DFT results

With PBEsol+SOC, we obtain for trigonal Ir1 Rh1 S6 Sr1 [P312, no. 149] a calculated band-gap energy of 0.0 eV. Calculations on monoclinic O7 Sc2 Ti2 [C2/m, no. 12] with SevenNet-0+D3(BJ) (machine-learned potential) yield a formation enthalpy of -3.3 eV/atom.